First-principles data

NbZr3Si4 [No. 47] was studied in SCAN (remark: doubtful: it includes the strain energy of another functional's geometry), where its formation enthalpy equals -0.50 eV/atom.
HfZrGeO6 [P3m1] was studied in DFT-PBEsol, where its formation enthalpy equals -2.73 eV/atom.
Within rev-vdW-DF2, Ga2PCl [No. 160] is found to have a formation enthalpy of -0.39 eV/atom.
Within DFT-PBE, GeZr3O8 [No. 38] is found to have a formation enthalpy of -2.84 eV/atom.
CuPt-ordered InGaSb2 [R3m] was studied in DFT (LDA) (remark: doubtful: it includes the strain energy of another functional's geometry), where its formation enthalpy equals -0.08 eV/atom.
Within PET-OMat-S (machine-learned potential), Fe4Co3Pt [Cmmm] is found to have a formation enthalpy of -0.06 eV/atom.
Within DFT-PBEsol, HfPtNi2Si4 [No. 6] is found to have a formation enthalpy of -0.51 eV/atom.
Within PET-OMat-S (machine-learned potential), CoPtB [No. 46] is found to have a formation enthalpy of -0.09 eV/atom.
B6N5Sb [No. 8] was studied in PBE+D3, where its formation enthalpy equals -0.67 eV/atom.
TaSnSe4 [No. 10] was studied in PBE+D3(BJ), where its formation enthalpy equals -0.54 eV/atom.
ordered In0.5Al0.5Bi [No. 216] was studied in TPSS (remark: doubtful: it includes the strain energy of another functional's geometry), where its formation enthalpy equals 0.12 eV/atom.
TaSi5C5Sn [No. 8] was studied in DFT-PBE, where its formation enthalpy equals 0.20 eV/atom.
Within DFT (r2SCAN), InBiF4 [No. 65] is found to have a formation enthalpy of -2.17 eV/atom.
Within rev-vdW-DF2, NbWS4 [No. 8] is found to have a formation enthalpy of -1.09 eV/atom.
BiVSi2S2 [No. 99] was studied in DFT-PBE, where its formation enthalpy equals -0.08 eV/atom.
Zr2Co12AlSn11 [No. 187] was studied in DFT-PBE, where its formation enthalpy equals -0.13 eV/atom.
MoCrC2 [No. 194] was studied in DFT-PBEsol, where its formation enthalpy equals -0.05 eV/atom.
Within DFT (LDA), Ge2Ga2O5 [No. 164] (remark: doubtful: it includes the strain energy of another functional's geometry) is found to have a formation enthalpy of -1.45 eV/atom.
In the lab, PbSe (Fm-3m) shows a formation enthalpy of -102.9 kJ/mol (298 K). Within r2SCAN+rVV10, lead selenide [No. 63] (remark: doubtful: it includes the strain energy of another functional's geometry) is found to have a formation enthalpy of -0.66 eV/atom.
Within DFT-PBEsol, AuGa2 [No. 225] is found to have a formation enthalpy of -0.25 eV/atom.
In experiments on Rb2TiCl6 (Fm-3m), the formation enthalpy is -1767 kJ/mol, or -2.035 eV/atom. vacancy-ordered double perovskite rubidium hexachlorotitanate [No. 225] was studied in BLYP, where its formation enthalpy equals -2.06 eV/atom.
ZrV2H4 [No. 88] was studied in DFT-PBE, where its formation enthalpy equals -0.33 eV/atom.
magnesium gallate [No. 139] was studied in DFT-PBEsol, where its formation enthalpy equals -1.45 eV/atom.
Within DFT-PBEsol, zinc indate [No. 139] is found to have a formation enthalpy of -1.11 eV/atom.